According to HSE06 on r²SCAN geometries, an O atom (bonded to 2 In and 2 Zn at 1.98 to 2.16 Å) in amorphous InGaZnO4 cooled from the melt at 3 K/ps (defect-free, melt-quenched sample 8) (remark: such values missed their lab check; a learned potential made the glass) has a C_Q(¹⁷O) of -2.78 MHz.